Simulation summary

orthorhombic vanadium platinum silicide V12PtSi3 [Pmmm, #47] by DFT (r2SCAN) => reflectance (λ = 450 nm) 59 %, reflectance (λ = 550 nm) 63 %, reflectance (λ = 633 nm) 64 %, reflectance (λ = 650 nm) 64 %
hexagonal Zr2Nb3Ru intermetallic [P6_3/mmc, #194] by DFT (r2SCAN) => reflectance (λ = 450 nm) 54 %, reflectance (λ = 550 nm) 60 %, reflectance (λ = 633 nm) 66 %, reflectance (λ = 650 nm) 66 %
rhombohedral Zr2Ag2Zn15 intermetallic [R-3m, #166] by DFT (r2SCAN) => reflectance (λ = 450 nm) 53 %, reflectance (λ = 550 nm) 49 %, reflectance (λ = 633 nm) 51 %, reflectance (λ = 650 nm) 53 %
ZrCu2 [I4/mmm] by DFT (r2SCAN) => reflectance (λ = 450 nm) 49 %, reflectance (λ = 550 nm) 53 %, reflectance (λ = 633 nm) 59 %, reflectance (λ = 650 nm) 60 %
tetragonal In9Ga2Sn intermetallic [P4/mmm, #123] by DFT (r2SCAN) => reflectance (λ = 450 nm) 89 %, reflectance (λ = 550 nm) 89 %, reflectance (λ = 633 nm) 89 %, reflectance (λ = 650 nm) 89 %
Ba2AuZn3 [Fmmm] by DFT (r2SCAN) => reflectance (λ = 450 nm) 58 %, reflectance (λ = 550 nm) 66 %, reflectance (λ = 633 nm) 67 %, reflectance (λ = 650 nm) 67 %
TaPtSi [P-62m] by DFT (r2SCAN) => reflectance (λ = 450 nm) 44 %, reflectance (λ = 550 nm) 45 %, reflectance (λ = 633 nm) 48 %, reflectance (λ = 650 nm) 48 %
Ta5Mo [P2/m] by DFT (r2SCAN) => reflectance (λ = 450 nm) 50 %, reflectance (λ = 550 nm) 49 %, reflectance (λ = 633 nm) 50 %, reflectance (λ = 650 nm) 51 %